Formula & Space group & System & Method & Result \\
\hline
NiCu2Zn & P4/mmm, no. 123 & +1% biaxial strain in the (001) plane & PBE & DOS near E_F (about ±0.2 eV) 0.279 states/eV per atom; average band velocity magnitude at E_F 6.468 10⁵ m/s \\
ordered GaAs0.25Sb0.5P0.25 & Pm, no. 6 & - & r2SCAN & V/N 25 Å³ per atom \\
WC-type niobium nitride & - & - & LAK & DOS near E_F (about ±0.2 eV) 0.071 states/eV per atom \\
ordered Na0.25Li1.75O & Cm, no. 8 & - & SevenNet-l3i5+D3(BJ) (machine-learned potential) & V/N 9 Å³ per atom \\
ordered Cd0.25Hg0.25Zn0.5Te & Cm, no. 8 & +3% uniaxial strain along [010] & PBE+D3(BJ) & effective mass of electrons 0.03 m₀ \\
GeTaCSn & Pmm2, no. 25 & - & PBE & density 7.992 g/cm3; average nearest-neighbour interatomic distance 2.257 angstrom; lattice parameter a 3.298 angstrom; lattice parameter b 3.756 angstrom; unit-cell edge length c 6.446 angstrom; mean distance d_avg of the 2 nearest atoms from the Ta site 2.078 angstrom \\
molybdenum disulfide (MoS2) & - & 2D form & Stillinger-Weber (force field) & mean 2D Young's modulus 97.69 N/m \\
Mg2ZnO3 & P-3m1, no. 164 & +2% biaxial strain in the (0001) plane & revPBE+U+D4 & V/N 12 Å³ per atom \\
silver diphosphide (AgP2) & P2_1/c, no. 14 & -1% biaxial strain in the (001) plane & PBEsol & orientationally averaged effective hole mass (harmonic average) 0.293 m₀; energy difference ΔE with respect to the unstrained lattice 1.426 meV atom⁻¹; mean biaxial stress (tension positive) -1.240 GPa \\
YAlN2 & P4/mmm, no. 123 & - & PBEsol & calculated electronic band gap 0.3 eV \\
NiAuSn8 & C222, no. 21 & +1% biaxial strain in the (001) plane & r2SCAN & DOS near E_F (about ±0.2 eV) 0.387 states/eV per atom; mean biaxial stress (tension positive) 1.242 GPa \\
LaHfNO2 & Pmma, no. 51 & at 12 GPa & revTPSS & orientationally averaged effective hole mass (harmonic average) 0.556 m₀ \\